non-crystalline Si0.83P0.17O2.085 by r²SCAN (remark: a learned potential made the glass) → total dielectric constant (electronic + ionic) 4.08
non-crystalline Al0.74Zr0.26O1.63 by r²SCAN (remark: a learned potential made the glass) → total dielectric constant (electronic + ionic) 13.1
non-crystalline SiAlOxNy (Si:Al = 95:5, O:N = 56:44) by r²SCAN (remark: a learned potential made the glass) → total dielectric constant (electronic + ionic) 5.74
amorphous Hf50Ti50 oxide by r²SCAN (remark: a learned potential made the glass) → total dielectric constant (electronic + ionic) 24.5
non-crystalline SiAlBYOxNy (Si:Al:B:Y = 63:22:10:5, O:N = 78:22) by r²SCAN (remark: a learned potential made the glass) → total dielectric constant (electronic + ionic) 6.10
amorphous Hf79Al21 oxide by r²SCAN (remark: a learned potential made the glass) → total dielectric constant (electronic + ionic) 16.1
non-crystalline Ga0.29In0.29Si0.29Zn0.13O1.58 by r²SCAN (remark: a learned potential made the glass) → total dielectric constant (electronic + ionic) 10.4
non-crystalline SiLaAlOxNy (Si:La:Al = 56:36:8, O:N = 85:15) by r²SCAN (remark: a learned potential made the glass) → total dielectric constant (electronic + ionic) 12.2
non-crystalline Zn0.55Ge0.3Sn0.15O1.45 by r²SCAN (remark: a learned potential made the glass) → total dielectric constant (electronic + ionic) 11.6
non-crystalline SiAlOxNy (Si:Al = 72:28, O:N = 49:51) by r²SCAN (remark: a learned potential made the glass) → total dielectric constant (electronic + ionic) 7.61
non-crystalline Ge12S45Sn5Te38 by r²SCAN (remark: a learned potential made the glass) → total dielectric constant (electronic + ionic) 14.3
non-crystalline SiMgOxNy (Si:Mg = 90:10, O:N = 71:29) by r²SCAN (remark: a learned potential made the glass) → total dielectric constant (electronic + ionic) 5.88